We ran r²SCAN on an In atom (with a share of the trapped electrons; neighbours O at 2.14, 2.19, 2.20 and 2.29 Å; nearest metal Ga at 2.58 Å; 1.57 Å from the defect) at an O vacancy (charge 0; the missing O was bonded to 1 In, 2 Ga and 1 Zn; nearest metals In at 1.6 Å, Ga at 1.6 Å, Ga at 2.7 Å, Zn at 3.1 Å and Ga at 3.2 Å) in amorphous In-Ga-Zn oxide (In:Ga:Zn = 3:2:1) (remark: such values missed their lab check, which had only other elements; a learned potential made the glass; the structure isn't a minimum in HSE06) and found that its ¹¹⁵In C_Q is -157 MHz and its electric-field-gradient (EFG) asymmetry η is 0.51.
We ran HSE06 on r2SCAN geometries on an In atom (bonded to 5 O; 2.77 Å from the defect) at two interstitial H from a split H2 (charge 0; as one H on metal and a hydroxyl; the metals nearest to either H are In at 1.8 Å, Zn at 2.3 Å, Zn at 2.4 Å, In at 2.8 Å and In at 2.8 Å) in amorphous indium zinc oxide with an atomic In:Zn ratio of 5:1 (remark: such values missed their lab check, which had only other elements; a learned potential made the glass) and found that its ¹¹⁵In C_Q is 316 MHz.